Simulation summary

[rev-vdW-DF2] conversion of adsorbed CH₃NC(CH₃)NCH and adsorbed oxygen into adsorbed CH₃NC(CH₃)NC and adsorbed OH on Ru(101̄5): dTS(C-H), breaking bond = 1.78 Å, length of the forming H-O bond in the transition state = 1.04 Å, ν‡ (magnitude of the imaginary frequency, fixed slab) = 48 cm⁻¹, q_ads(TS), net Bader charge = -1.20 e, ΔE_ZPE‡ for the forward reaction = -0.07 eV